First-principles data

compound  case  method  remark  result
amorphous InGaO_x (In/Ga = 1/5)  O atom (bonded to 1 In and 2 Ga; 3.34 Å from the defect) at an O vacancy holding two H (charge +2; as one H on metal and a hydroxyl; the missing O was bonded to 3 Ga; nearest metals Ga at 1.9 Å, Ga at 2.2 Å, Ga at 2.3 Å, In at 3.5 Å and Ga at 3.7 Å)  HSE06 on r2SCAN geometries  such values missed their lab check; a learned potential made the glass  ¹⁷O NMR quadrupolar coupling parameter C_Q 3.87 MHz
non-crystalline In–Ga–Zn oxide with [In]:[Ga]:[Zn] = 2:1:3  O atom (bonded to 2 In and 2 Zn; 2.98 Å from the defect) at interstitial H (charge -1; as H on metal; nearest metals Zn at 1.7 Å, Zn at 1.7 Å, Zn at 2.5 Å, Zn at 2.7 Å and In at 3.0 Å)  LAK on r2SCAN geometries  such values missed their lab check; a learned potential made the glass; usually not the lowest form at this charge; includes a lasting rearrangement of the glass  ¹⁷O NMR quadrupolar coupling parameter C_Q 2.31 MHz
amorphous GaZnO_x (Ga/Zn = 1/1)  O atom (bonded to 1 Ga and 2 Zn at 1.84 to 2.01 Å), defect-free, quenched sample 6  r2SCAN with semicore states  such values missed their lab check; a learned potential made the glass  ¹⁷O NMR quadrupolar coupling parameter C_Q 2.51 MHz
non-crystalline In–Ga–Zn oxide with [In]:[Ga]:[Zn] = 2:3:1  O atom (bonded to 3 In and 1 Zn at 2.01 to 2.17 Å), defect-free, quenched sample 5  LAK on r2SCAN geometries  such values missed their lab check; a learned potential made the glass  ¹⁷O NMR quadrupolar coupling parameter C_Q 0.90 MHz
amorphous InGaO_x (In/Ga = 1/2)  O atom (bonded to 2 In and 1 Ga; 3.27 Å from the defect) at an O vacancy (charge 0; the missing O was bonded to 1 In and 2 Ga; nearest metals Ga at 1.7 Å, In at 1.8 Å, Ga at 2.4 Å, Ga at 3.4 Å and Ga at 3.4 Å)  HSE06 on r2SCAN geometries  such values missed their lab check; a learned potential made the glass; it may ionize in a larger cell  ¹⁷O NMR quadrupolar coupling parameter C_Q 4.90 MHz
amorphous Ga-Zn oxide (Ga:Zn = 5:1)  O atom (bonded to 3 Ga and 1 Zn at 1.87 to 2.12 Å), defect-free, quenched sample 4  LAK on r2SCAN geometries  such values missed their lab check; a learned potential made the glass  ¹⁷O NMR quadrupolar coupling parameter C_Q -2.19 MHz
amorphous InGaO_x (In/Ga = 1/1)  O atom (bonded to 2 In and 1 Ga; 2.61 Å from the defect) at interstitial H (charge -1; as H on metal; nearest metals Ga at 1.5 Å, In at 2.0 Å, In at 2.8 Å, Ga at 3.1 Å and In at 3.5 Å)  r2SCAN  such values missed their lab check; a learned potential made the glass; usually not the lowest form at this charge  ¹⁷O NMR quadrupolar coupling parameter C_Q 4.38 MHz; asymmetry parameter of the nuclear quadrupole interaction 0.79
non-crystalline In–Ga–Zn oxide with [In]:[Ga]:[Zn] = 1:4:1  O atom (bonded to 1 In, 1 Ga and 1 Zn at 1.84 to 2.08 Å), defect-free, quenched sample 3  r2SCAN with semicore states  such values missed their lab check; a learned potential made the glass  ¹⁷O NMR quadrupolar coupling parameter C_Q 4.61 MHz
amorphous InGaO_x (In/Ga = 2/1)  O atom (bonded to 3 In at 2.04 to 2.05 Å), defect-free, quenched sample 7  r2SCAN with semicore states  such values missed their lab check; a learned potential made the glass  ¹⁷O NMR quadrupolar coupling parameter C_Q 5.40 MHz
amorphous InGaZnO4 of low density (4.75 g/cm³)  O atom (bonded to 1 In and 2 Ga; 3.68 Å from the defect) at an O vacancy holding one H (charge -1; as H on metal; the missing O was bonded to 3 In; nearest metals In at 1.7 Å, In at 1.7 Å, In at 2.2 Å, Zn at 3.1 Å and Zn at 3.3 Å)  LAK on r2SCAN geometries  such values missed their lab check; a learned potential made the glass; it may ionize in a larger cell; metals trap two of the electrons, and in HSE06 such forms are almost never as stable as charge +1  ¹⁷O NMR quadrupolar coupling parameter C_Q 4.93 MHz
amorphous InGaO_x (In/Ga = 3/1)  O atom (bonded to 4 In; 2.77 Å from the defect) (the higher in coupling of 2 such) at an O vacancy holding two H (charge +2; as one H on metal and a hydroxyl; the missing O was bonded to 3 In and 1 Ga; nearest metals In at 2.1 Å, Ga at 2.2 Å, In at 2.2 Å, In at 2.5 Å and In at 3.4 Å)  HSE06 on r2SCAN geometries  such values missed their lab check; a learned potential made the glass  ¹⁷O NMR quadrupolar coupling parameter C_Q 2.62 MHz
amorphous GaZnO_x (Ga/Zn = 2/1)  O atom (bonded to 2 Ga at 1.79 Å), defect-free, quenched sample 7  LAK on r2SCAN geometries  such values missed their lab check; a learned potential made the glass  ¹⁷O NMR quadrupolar coupling parameter C_Q -4.76 MHz